compound, symmetry, method, crystal density [g/cc], ΔE vs. competing phases [meV/atom], energy of cohesion [eV per atom]
Pb3GeO5, P21, r2SCAN meta-GGA, 8.29, -3, 4.42